1. MnSnAl in P4_2/mmc: SevenNet-l3i5 (machine-learned potential) lowest optical phonon at the zone centre (negative if imaginary) -32.89 cm⁻¹
2. K2InLiTeSe in I2_12_12_1, in the unit cell of K2NaLiTeSe: PET-MAD-S 1.6 (machine-learned potential) (remark: without LO-TO splitting) highest zone-center phonon frequency 308 cm-1
3. CdInPSe in R3m: HISS highest zone-centre vibration of the computed cell 353.6 cm⁻¹
4. GaAl5N4P2 in P3m1: PBEsol (remark: without LO-TO splitting) highest zone-center phonon frequency 709 cm-1
5. wurtzite AlN: GLLB-SC calculated band gap 6.5 eV; vs experiment: band gap 6.28 eV
6. OsB in P-6m2: PET-OMAD-S (machine-learned potential) (remark: without LO-TO splitting) highest zone-center phonon frequency 610 cm-1
7. TiZn2Ga in P4/mmm: PBEsol bulk modulus 119 GPa
8. CaO4Br2 in Ccce: BLYP+D3(BJ) lowest optical phonon at the zone centre (negative if imaginary) 71.30 cm⁻¹, mean electronic relative permittivity 3.838, long-wavelength refractive index (mean over directions) 1.959
9. CdHg2Zn2Te5 in R3m: PBEsol formation energy -0.3 eV/atom
10. WMo2Cr in F-43m: PBEsol bulk modulus 287 GPa
11. RbCeS2 in R-3m, uniaxially strained by +2.4% along [1-100]: r2SCAN largest spin moment on one atom 1.000 μB, energy relative to the unstrained cell 3.464 meV/atom, uniaxial stress, positive in tension 1.550 GPa
12. scheelite-type SrMoO4 in I41/a, -0.75% biaxial strain in the (001) plane: r2SCAN lowest optical phonon at the zone centre (negative if imaginary) 93.77 cm⁻¹, mean electronic relative permittivity 3.475, long-wavelength refractive index (mean over directions) 1.864, birefringence (extraordinary less ordinary index) 0.005; vs experiment: unstrained SrMoO4 (I41/a): refractive index 1.91 (at 589 nm)
13. YSc2AlN4 in R-3m, +1.6% biaxial strain in the (10-10) plane, other dimensions held: HSE06 mean distance to the nearest neighbour 2.230 Å, shortest distance from Al to its first shell of neighbours 2.146 Å, longest distance from Al to its first shell of neighbours 2.191 Å
14. half-Heusler YPdSb in F-43m, -2.4% biaxial strain parallel to (001): LDA energy relative to the unstrained cell 15.12 meV/atom, mean in-plane stress, positive in tension -4.609 GPa
15. AgCu2Ga in P4/mmm: HSE06 (remark: doubtful: it relaxed to a cell whose proportions differ from the given one's by over 8%) lowest optical phonon at the zone centre (negative if imaginary) 42.17 cm⁻¹
16. HgBe3S2Se2 in Cmm2: r2SCAN (remark: doubtful) hole mass (harmonic mean over directions) 0.461 m_e
17. Cd4ZnTe5 in R3m: PBEsol (remark: without LO-TO splitting) highest zone-center phonon frequency 182 cm-1
18. Cd2PbS3 in P6_3mc: SCAN+rVV10 (remark: doubtful: it includes the strain energy of another functional's geometry) formation energy -0.6 eV/atom
19. NbCoNiAl in F-43m, under 4.5 GPa pressure: r2SCAN lattice constant a 5.917 Å, density 7.617 g/cm³, mean distance to the nearest neighbour 2.562 Å, shortest distance from Al to its first shell of neighbours 2.562 Å, longest distance from Al to its first shell of neighbours 2.562 Å, change in volume -2.274 %
20. CoNiGe4 in R-3m: HSE06 calculated band gap 0.0 eV
21. CrTe2 in P6_3/mmc: r2SCAN+rVV10 (remark: not the ground state; doubtful) density 6.892 g/cm³, mean distance to the nearest neighbour 2.620 Å, lattice constant a 3.474 Å, lattice constant c 14.16 Å, mean distance from the Cr site to its 6 nearest neighbours 2.620 Å
22. Ti2IrAg in P4/mmm: MACE-MPA-0 (machine-learned potential) formation energy -0.3 eV/atom
23. LaZnSbN in R3m, in the unit cell of LaZnAsN: HSE06 density of states within about 0.2 eV of the Fermi level 0.293 states/eV per atom, mean Fermi velocity 6.702 10⁵ m/s
24. Ti3CoRh2 in P4/mmm: PBEsol volume 14 Å³/atom
25. SnCSi6 in Pmm2: r2SCAN density of states within about 0.4 eV of the Fermi level 0.097 states/eV per atom, highest zone-centre vibration of the computed cell 647.9 cm⁻¹, energy of mixing from SnSi3 and CSi3 in the Pmmn structure 145.9 meV/atom
26. Pt4AgTi5 in Pmmm: EAM (force field) shear modulus (Hill average) 33.06 GPa, Young's modulus (Hill average) 91.82 GPa, highest zone-centre vibration of the computed cell 278.4 cm⁻¹, Poisson's ratio (Hill average) 0.389, longitudinal speed of sound in a polycrystal 3.990 km/s, transverse speed of sound in a polycrystal 1.704 km/s
27. SnGe2C in R3m, +2% biaxial strain parallel to (0001): HSE06 density of states within about 0.2 eV of the Fermi level 0.025 states/eV per atom
28. LiTaNb2O8 in Cm: r2SCAN (remark: doubtful) mean electron effective mass 1.47 m_e
29. Cd3MgS2Se2 in P3m1: PBEsol volume 26 Å³/atom
30. LaNiRuSi2 in I-4m2: PBEsol formation energy -0.8 eV/atom
31. Ti2PtAuIn2 in P-6m2: r2SCAN resistivity times mean free path, ρλ (along c) 5.012 10⁻¹⁶ Ω m²
32. Au2In in I4/mcm: SCAN (remark: doubtful: it includes the strain energy of another functional's geometry) formation energy -0.2 eV/atom